Crystal	Space group	Functional	Remark	Highest zone-center phonon [cm⁻¹]
lanthanum nickel tin oxide (La$_2$NiSnO$_6$)	P2$_1$/c, no. 14	DFT-PBE	without LO-TO splitting	575